Simulation summary

When the (10-10) facet of Al1 N1 (5.4-Å-thick slab) is calculated with DFT (PBE), the E_vac − E_VBM is 5.7 eV. Measurements on Al1 N1 (P63mc) find an ionisation energy of 9.5 eV (air-exposed epitaxial film, unchanged after sputter and anneal, synchrotron ARUPS).
When the (0001) surface of C40 TaSi2 (P6422) (8.7 Å film) is calculated with r2SCAN meta-GGA, the electronic density of states near the Fermi level (within about 0.2 eV) is 0.671 states/eV per atom.
We ran BLYP on the F_O defect in rutile GeO₂ (No. 136) (1-in-16 replacement) (remark: doubtful: it includes the strain energy of another functional's geometry) and found that its ΔE_sub is 0.2 eV.
We ran DFT-LDA on a (10-10) slab of Cr1 Sb2 Ti1 (thickness of about 14 Å, with substitution of the outermost Sb by P) and found that its net spin moment is 0.5 Bohr magnetons per atom.